Computed values

Crystal, Symmetry, Method, Largest atomic magnetic moment [μ_B], "Lowest energy among non-FM spin configurations, referenced to FM [meV per magnetic atom]"
RuZr2O6, P21/c, r2SCAN, 1.05, -10